Crystal  Space group  System  Theory  Result
YPo  Fm-3m  -  PBEsol  N(E) within ~0.4 eV of EF 0.687 states/eV per atom
ScTaAu8  P4/m  -  BEEF-vdW  N(E) within ~0.4 eV of EF 0.426 states/eV per atom; TaAu₄–ScAu₄ mixing energy (I4/m endmembers as reference) -21.23 meV per atom
ZrNi₅Zn₇  C2  neutral vacant zinc site (next to 4 Ni, 9 Zn and 1 Zr), 26-atom host supercell  PBEsol  N(E) within ~0.4 eV of EF 0.574 states/eV per atom
Mo₃Pt₂Cu₃  P-4m2  neutral molybdenum on the copper site (next to 4 Cu, 4 Mo and 4 Pt), 32-atom host supercell  optB86b-vdW  N(E) within ~0.4 eV of EF 0.658 states/eV per atom